compound  case  theory  remark  quadrupole coupling constant C_Q of ¹¹⁵In [MHz]  quadrupolar asymmetry
a-InGaZnO4 (cooling rate 270 K/ps)  In atom (bonded to 6 O; 2.55 Å from the defect) at an O vacancy (charge +2; the missing O was bonded to 3 In and 1 Zn; nearest metals In at 1.8 Å, Zn at 2.2 Å, In at 2.4 Å, In at 2.6 Å and Zn at 3.3 Å)  DFT-r2SCAN  such values missed their lab check, which had only other elements; a learned potential made the glass; includes a lasting rearrangement of the glass  -310  0.45